First-principles data

[r2SCAN+rVV10] WF6 on amorphous SiO2 with 4.1 OH/nm², coverage 0.69 per nm², reacted: split into WF5 (on O) and F (on Si), 1 W-F bond opened (remark: this method missed its lab check; one small patch, and a learned potential made the glass; the surface is metastable, as it has a lower form; other products may be lower): reactive chemisorption energy, gas-phase reference (negative = exothermic) = -1.62 eV
[RPBE-D3//r2SCAN+rVV10] octafluorocyclobutane adsorbed on bare Si(100), with buckled dimers (p(2×2)), coverage 0.85 per nm², reacted: split into C4F6 (unbound) and 2 × F (on Si), 2 C-F bonds opened (remark: the same calculation in r2SCAN+rVV10 missed its lab check; other products may be lower): reactive chemisorption energy, gas-phase reference (negative = exothermic) = -3.95 eV
[r2SCAN+rVV10] InMe3 adsorbed on Ru(0001), with a quarter layer of O in hcp hollows (2×2), coverage 0.99 per nm², reacted: split into InCH3 (on Ru) and 2 × CH3 (on Ru), 2 In-C bonds opened (remark: not checked against measurements; other products may be lower): reactive chemisorption energy, gas-phase reference (negative = exothermic) = -2.93 eV
[r2SCAN+rVV10] ZrCl4 adsorbed on bare TiN(111), ending in Ti, coverage 1.08 per nm², reacted: split into ZrCl2 (on Ti) and 2 × Cl (on Ti), 2 Zr-Cl bonds opened (remark: this method missed its lab check; the slab's magnetism is unchecked; the slab's magnetism is probably much exaggerated; other products may be lower): reactive chemisorption energy, gas-phase reference (negative = exothermic) = -5.56 eV
[HSE06-D3//r2SCAN+rVV10] SiF4 on an unpassivated rutile TiO2(110) surface, coverage 0.87 per nm², reacted: split into SiF3 (on O and Ti) and F (on Ti), 1 Si-F bond opened (remark: not checked against measurements; depends on the slab's thickness; other products may be lower): reactive chemisorption energy, gas-phase reference (negative = exothermic) = -1.64 eV
[rev-vdW-DF2//r2SCAN+rVV10] Sn(NMe2)4 adsorbed on amorphous HfO2 with 6.7 OH per nm², coverage 0.84 per nm², reacted: SnC8H25N4 (with H from the surface, on Hf and O) (remark: not checked against measurements; one small patch, and a learned potential made the glass; other products may be lower): reactive chemisorption energy, gas-phase reference (negative = exothermic) = -2.04 eV
[RPBE-D3//r2SCAN+rVV10] SiMe2(NMe2)2 adsorbed on bare α-Al2O3(0001), coverage 0.73 per nm², reacted: split into SiC4H12N (on Al and O) and C2H6N (on Al), 1 Si-N bond opened (remark: not checked against measurements; other products may be lower): reactive chemisorption energy, gas-phase reference (negative = exothermic) = -2.53 eV
[RPBE-D3//r2SCAN+rVV10] AlMe2Cl adsorbed on bare bixbyite In2O3(111), coverage 0.56 per nm², reacted: split into AlCH3Cl (on O) and CH3 (on O), 1 Al-C bond opened (remark: not checked against measurements; electrons probably enter the slab's conduction band, so it's sensitive to the cell and method; counts from the monomer, though the vapour can be largely dimers; other products may be lower): reactive chemisorption energy, gas-phase reference (negative = exothermic) = -2.69 eV
[rev-vdW-DF2//r2SCAN+rVV10] atomic O adsorbed on hydroxylated wurtzite ZnO(10-10), with 3.0 terminal OH, 3.0 bridging OH and 3.0 H2O per nm², coverage 0.75 per nm², reacted: O2H (with OH from the surface, on Zn) (remark: not checked against measurements; other products may be lower): reactive chemisorption energy, gas-phase reference (negative = exothermic) = -2.24 eV
[rev-vdW-DF2] AlMe2Cl adsorbed on Pt(111), with a quarter layer of O in fcc hollows (2×2), coverage 0.94 per nm², reacted: split into AlCH3Cl (on O and Pt) and CH3 (on O), 1 Al-C bond opened (remark: not checked against measurements; counts from the monomer, though the vapour can be largely dimers; other products may be lower): reactive chemisorption energy, gas-phase reference (negative = exothermic) = -3.26 eV
[RPBE] Br2 adsorbed on bare cubic TaN(100), distorted, coverage 0.65 per nm², reacted: split into 2 × Br (on Ta), 1 Br-Br bond opened (remark: the same calculation in r2SCAN+rVV10 missed its lab check; the thin slab distorts; the surface is metastable, as it has a lower form): reactive chemisorption energy, gas-phase reference (negative = exothermic) = -4.46 eV
[r2SCAN+rVV10] MoO2Cl2/H/Si0.5Ge0.5(100)-(2×1) with 1 ML H, i.e. one H per surface dimer atom, coverage 0.82 per nm², reacted: split into MoOHCl2 (with H from the surface, on Ge) and O (on Si), 1 Mo-O bond opened (remark: not checked against measurements; one random arrangement of the alloy; other products may be lower): reactive chemisorption energy, gas-phase reference (negative = exothermic) = -1.14 eV